BEEF-vdW on rev-vdW-DF2 geometries run on bare Ta(110), ordered monolayer of the thiol C11H24OS (R-SH → RS* + ½ H2, R = 11-hydroxyundecyl), 5.21 molecules per nm², 2 per cell (remark: not checked against measurements) finished: grafting energy per molecule from the vapour onto the ungrafted surface (favourable when negative) = -2.94 eV, work function of the surface without the monolayer = 5.01 eV